Computed values

| formula | system | method | remark | result |
|---|---|---|---|---|
| clean W(110) | reaction MoCl5 → MoCl4* + Cl* at a full inhibitor layer of butylsilane (bound by SiH3(nBu) → SiC4H11* + ½ H2; 4.7 per nm²), slab cell with a surface area of 1.48 nm² | rev-vdW-DF2//r²SCAN+rVV10 | not checked against measurements; other bonds change too; the inhibitors move aside, over an unknown barrier; the top is only an upper limit; the top may be a constrained point on the way into the layer | shift of the transition-state energy by the inhibitor (inhibited less uninhibited surface, each at its best site) 6.16 eV |
| amorphous HfO2 film surface with an areal OH density of 6.7/nm² | Hf(NO3)4 adsorbed on a full inhibitor layer of acetic acid (bound by AcOH + OH* → C2H3O2* + H2O; 6.7 per nm²), less one molecule per cell,, 1.19 nm² surface unit cell, gas-phase pressure of 10 Pa | transition-state theory on rev-vdW-DF2//r²SCAN+rVV10 | not checked against measurements; one patch of a glass that a learned potential made; with estimated vibrations | log10 of the equilibrium fractional coverage by the intact molecule, ignoring reactions (250 °C) -4.3 |
| clean Cu(111) | HfCl4 adsorbed on a full inhibitor layer of p-toluidine (bound by toluidine → C7H8N* + ½ H2; 4.0 per nm²), less one molecule per cell,, 1.48 nm² surface unit cell, gas-phase pressure of 10 Pa | transition-state theory on rev-vdW-DF2//r²SCAN+rVV10 | not checked against measurements; it binds more strongly between the inhibitors; with estimated vibrations | log10 of the equilibrium fractional coverage by the intact molecule, ignoring reactions (250 °C) -9.3 |
| clean TiN (100) facet | MoCl5 adsorbed on a full inhibitor layer of phenol (bound by phenol → C6H5O* + ½ H2; 5.6 per nm²), 1.78 nm² surface unit cell, gas-phase pressure of 10 Pa | transition-state theory on rev-vdW-DF2//r²SCAN+rVV10 | not checked against measurements; its electronic state is in doubt; the adsorbed precursor is ionized, so this holds only at about one per cell; with estimated vibrations | log10 of the equilibrium fractional coverage by the intact molecule, ignoring reactions (400 °C) -6.0 |
| methylated amorphous SiO2 as a model for SiOCH, with 2.8 Si–CH3 nm⁻² and 1.4 OH nm⁻² | bis(ethylcyclopentadienyl)manganese adsorbed, slab cell with a surface area of 1.45 nm² | r²SCAN+rVV10 | includes a change of spin, on which the methods differ by about 1 eV; one patch of a glass that a learned potential made; the slab may have a lower form | change in the cell's dipole moment on adsorption (positive if its positive end points outward) 0.09 e Å; zero-point correction to the adsorption energy 0.11 eV; harmonic entropy of adsorption (250 °C, 1 bar) -249 J/(mol K) |
| amorphous MoO3 with 4.1 OH/nm² (model of the native oxide on Mo) | H2O adsorbed on a full inhibitor layer of pyridine (bound by pyridine → C5H4N* + H*; 2.0 per nm²), slab cell with a surface area of 1.46 nm² | rev-vdW-DF2//r²SCAN+rVV10 | r2SCAN+rVV10 missed its lab check on layers' densities and losses; a structure isn't fully relaxed; its electronic state is in doubt; one patch of a glass that a learned potential made | molecular adsorption energy (negative if bound) -0.48 eV |
| clean Ru(10-10) | reaction MoCl5 → MoCl4* + Cl* at a full inhibitor layer of (dimethylamino)trimethylsilane (bound by SiMe3(NMe2) → SiC5H14N* + ½ H2; 2.2 per nm²), 0.92 nm² surface unit cell, gas-phase pressure of 10 Pa | transition-state theory on r²SCAN+rVV10 | not checked against measurements; r2SCAN+rVV10's magnetism here may be an artefact; with estimated vibrations | Arrhenius activation energy of the reaction from the adsorbed state (400 °C) 0.43 eV; log10 of the prefactor of the reaction from the adsorbed state in s⁻¹ (400 °C) 13.2; log10 of the rate constant of the reaction from the adsorbed state in s⁻¹ (400 °C) 10.0; log10 of the reverse rate constant in s⁻¹ (400 °C) 12.6; log10 of the forward rate per site in s⁻¹, ignoring the reverse reaction (400 °C) 4.1 |
| amorphous Si3N4 with 4.3 F and 4.3 NH per nm² | reaction N-H* + Ru(PhEt)(Et-chd) → N-Ru(Et-chd)(PhEt·H)* (Ru(PhEt)(Et-chd) = (1-ethyl-1,4-cyclohexadiene)(ethylbenzene)ruthenium), 1.16 nm² cell | rev-vdW-DF2//r²SCAN+rVV10 | r2SCAN+rVV10 missed its lab check on barriers; a higher saddle may lie on the way; a lower path may exist; its edge-sharing tetrahedra may be unusually reactive; one patch of a glass that a learned potential made; the slab has a lower form | transition-state energy (relative to the separated reactants) 1.40 eV |